DFT results

Task: estimate the HSE06 on r2SCAN geometries result for an O atom (bonded to 1 In, 1 Ga and 2 Zn; 2.81 Å from the defect) at interstitial H (charge +1; as a hydroxyl; nearest metals Zn at 2.5 Å, Zn at 2.6 Å, In at 2.7 Å, Zn at 2.9 Å and Zn at 3.0 Å) in amorphous InGaZnO4 quenched at 3 K/ps (remark: such values missed their lab check; a learned potential made the glass).
Answer: ¹⁷O QCC (C_Q) -2.21 MHz

Q: What does r2SCAN with semicore states give for an O atom (bonded to 1 In and 2 Ga at 1.82 to 2.20 Å) in In-Ga-Zn oxide (amorphous, 2:3:1 metal atomic ratio) (defect-free, quenched sample 1) (remark: such values missed their lab check; a learned potential made the glass)?
A: The ¹⁷O QCC (C_Q) is 4.72 MHz.

Task: estimate the r²SCAN result for an O atom (bonded to 2 In and 1 Ga; to 3 In and 1 Ga without the defect; 2.21 Å from the defect) at an O vacancy (charge +2; the missing O was bonded to 3 In and 1 Ga; nearest metals Ga at 2.1 Å, In at 2.4 Å, In at 2.6 Å, Ga at 3.2 Å and In at 3.3 Å) in amorphous In-Ga-O with In:Ga = 2:1 (remark: such values missed their lab check; a learned potential made the glass; the sign means little, as η is near 1).
Answer: ¹⁷O QCC (C_Q) 3.64 MHz and EFG asymmetry parameter η 0.99

Task: estimate the HSE06 on r2SCAN geometries result for an O atom (bonded to 3 In; 1.87 Å from the defect) at interstitial H (charge +1; as a hydroxyl; nearest metals In at 2.5 Å, Ga at 2.6 Å, In at 2.7 Å, In at 2.7 Å and In at 2.8 Å) in amorphous In-Ga-Zn oxide (In:Ga:Zn = 3:1:1) (remark: such values missed their lab check; a learned potential made the glass).
Answer: ¹⁷O QCC (C_Q) 5.21 MHz

Task: estimate the r²SCAN result for an O atom (bonded to 1 In and 2 Ga; to 2 In and 2 Ga without the defect; 2.91 Å from the defect) at an O vacancy holding two H (charge 0; as two H on metals; the missing O was bonded to 2 In and 1 Ga; nearest metals Ga at 1.9 Å, In at 2.1 Å, In at 2.2 Å, Ga at 3.6 Å and In at 3.7 Å) in amorphous In-Ga oxide (In:Ga = 1:1) (remark: such values missed their lab check; a learned potential made the glass).
Answer: ¹⁷O QCC (C_Q) 4.37 MHz and EFG asymmetry parameter η 0.24

Task: estimate the LAK on r2SCAN geometries result for an O atom (bonded to 2 In and 2 Zn; 3.69 Å from the defect) at an O vacancy (charge +2; the missing O was bonded to 2 In, 1 Ga and 1 Zn; nearest metals In at 2.1 Å, In at 2.3 Å, Ga at 2.4 Å, Zn at 2.9 Å and Ga at 3.3 Å) in In-Ga-Zn oxide (amorphous, 3:1:2 metal atomic ratio) (remark: such values missed their lab check; a learned potential made the glass; includes a lasting rearrangement of the glass).
Answer: ¹⁷O QCC (C_Q) 2.12 MHz

Task: estimate the HSE06 on r2SCAN geometries result for an O atom (bonded to 3 In at 2.04 to 2.09 Å) in In-Ga-Zn oxide (amorphous, 5:1:3 metal atomic ratio) (defect-free, quenched sample 3) (remark: such values missed their lab check; a learned potential made the glass).
Answer: ¹⁷O QCC (C_Q) 4.62 MHz

Q: What does r²SCAN give for an O atom (bonded to 1 In, 1 Ga and 1 Zn at 1.80 to 2.06 Å) in In-Ga-Zn oxide (amorphous, 1:3:6 metal atomic ratio) (defect-free, quenched sample 3) (remark: such values missed their lab check; a learned potential made the glass)?
A: The ¹⁷O QCC (C_Q) is 4.39 MHz and the EFG asymmetry parameter η is 0.34.